- gaseous AsCl2(hmds), name: (bis(trimethylsilyl)amino)dichloroarsine: ωB97X-D3(BJ) r(As-Cl) (center to ligand) 2.195 Å, interatomic distance d(As-N) 1.796 Å, chlorine–arsenic–chlorine angle 97 degrees, min ∠Cl-As-N 101 degrees, largest Cl–As–N bond angle 102 degrees